When Sn4Ni3 (No. 12) (at 15 gigapascals) is calculated with r2SCAN meta-GGA (remark: without LO-TO splitting), the ω_max(Γ) is 294 cm⁻¹.
When TaSi2C3 (No. 44) is calculated with r2SCAN meta-GGA, the atomic volume is 12 Å³/atom.
We ran PET-OMAD-S (machine-learned potential) on Cd5SSe2Te2 (No. 160) (remark: without LO-TO splitting) and found that its ω_max(Γ) is 198 cm⁻¹.
When K2Te (No. 225) (under uniaxial strain of +1.5% in the [001] direction) is calculated with MN12-SX, the calculated direct band gap is 2.233 eV.